Calculated properties

Formula	System	Method	Remark	Result
Ta₂O₅ (amorphous, 4.7 surface OH per nm²)	N atom (in C8H20N2OTa; bonded to C and Ta) of the adsorbed product of the step O-Ta(NtBu)(NEt2)2* + H2O → O-Ta(NtBu)(NEt2)(OH)* + HNEt2 (earlier: Ta(NtBu)(NEt2)3 binds at O-H and loses NEt2 as HNEt2), adsorbed at a surface density of 0.79 × 10¹⁴ per cm²	r²SCAN+rVV10	one small patch, and a learned potential made the glass; the surface is metastable, as it has a lower form; the product may have lower forms	N-C bond distance 1.44 angstrom; N-Ta bond distance 1.78 angstrom; vertical distance above the highest heavy atom of the adsorbate-free surface 0.3 angstrom
Si(100)-(2×1), with one F on each dimer atom	N atom (in C8H24N4Zr; bonded to 2 C and Zr, and to Si of the surface; one of 2 alike) of reacted Zr(NMe2)4 (split into C4H12F2N2Zr (with F2 from the slab, with no bond to the surface) and 2 × C2H6N (on Si)), coverage 0.85 per nm²	r²SCAN+rVV10	other products may be lower	N-C bond distance 1.48 angstrom; N-Zr bond distance 2.72 angstrom; N(adsorbate)-Si(surface) bond distance 1.78 angstrom; vertical distance above the highest heavy atom of the adsorbate-free surface 0.2 angstrom